Within r²SCAN, Zr2NbMo2C5 (I4/mmm) is found to have a density of states N(E) averaged over approximately E_F ± 0.2 eV of 0.382 states/eV per atom.
ordered Pt2Si0.5Ge2.5 (Imm2) (on the lattice of Sn4SiGe5) was studied in LAK (remark: doubtful: a control may not isolate what it is meant to, or may not be quite as described), where its density of states N(E) averaged over approximately E_F ± 0.2 eV equals 0.528 states/eV per atom.
Ti2BiAlO6 (P4/mmm) was studied in PBE (remark: doubtful), where its density of states N(E) averaged over approximately E_F ± 0.2 eV equals 0.071 states/eV per atom.
Ta2NbPAs2 (Pm) was studied in r²SCAN, where its density of states N(E) averaged over approximately E_F ± 0.2 eV equals 0.331 states/eV per atom.
MnAg (Pm-3m) was studied in r²SCAN (remark: not the ground state), where its density of states N(E) averaged over approximately E_F ± 0.2 eV equals 0.453 states/eV per atom, its Fermi velocity averaged over the Fermi surface equals 8.475 10⁵ m/s, its spin polarisation in the vicinity of the Fermi level equals -35.38 % and its maximum atom-resolved spin moment equals 4.219 μB.
Within PBEsol, NbNi2Zn (P4/mmm) is found to have a density of states N(E) averaged over approximately E_F ± 0.2 eV of 0.560 states/eV per atom and a Fermi velocity averaged over the Fermi surface of 4.210 10⁵ m/s.
Within PBEsol, B2 TiPt is found to have a density of states N(E) averaged over approximately E_F ± 0.2 eV of 1.339 states/eV per atom and a Fermi velocity averaged over the Fermi surface of 4.121 10⁵ m/s.
Within r2SCAN+SOC, a 2D form of ordered Hf0.75Ti0.25Te2 (remark: doubtful) is found to have a density of states N(E) averaged over approximately E_F ± 0.2 eV of 0.260 states/eV per atom.
Within PBEsol, Pd3In2PCl (R3m) (at 7.5 GPa) is found to have a density of states N(E) averaged over approximately E_F ± 0.2 eV of 0.352 states/eV per atom.
Within WC, KNaPbN2 (P-4m2) (-0.75% uniaxial strain along [110]) (remark: doubtful) is found to have a density of states N(E) averaged over approximately E_F ± 0.2 eV of 0.146 states/eV per atom.
Within PBE, ordered PtGe0.25Si0.75 (R3m) is found to have a density of states N(E) averaged over approximately E_F ± 0.2 eV of 0.242 states/eV per atom.
CsCl-type ruthenium monosilicide (Pm-3m) was studied in PBEsol, where its density of states N(E) averaged over approximately E_F ± 0.2 eV equals 0.128 states/eV per atom.
PtNiGe2 (Pmn21) (-3% uniaxial strain along [010], other dimensions held) was studied in PBEsol, where its density of states N(E) averaged over approximately E_F ± 0.2 eV equals 0.327 states/eV per atom, its strain energy E_s equals 11.31 meV atom⁻¹ and its uniaxial stress σ (positive in tension) equals -7.904 GPa.
RuCoNi3Al5 (Amm2) (+3% uniaxial strain along [010]) was studied in PBE, where its density of states N(E) averaged over approximately E_F ± 0.2 eV equals 0.475 states/eV per atom, its spin polarisation in the vicinity of the Fermi level equals -8.21 %, its maximum atom-resolved spin moment equals 0.608 μB, its strain energy E_s equals 8.143 meV atom⁻¹ and its uniaxial stress σ (positive in tension) equals 7.018 GPa.
Within LDA, PbSrRu2O6 (P4mm) (on the lattice of PbSrSn2O6) is found to have a density of states N(E) averaged over approximately E_F ± 0.2 eV of 0.743 states/eV per atom, a spin polarisation in the vicinity of the Fermi level of 3.44 % and a maximum atom-resolved spin moment of 1.104 μB.
C54 titanium disilicide was studied in r²SCAN, where its density of states N(E) averaged over approximately E_F ± 0.2 eV equals 0.351 states/eV per atom.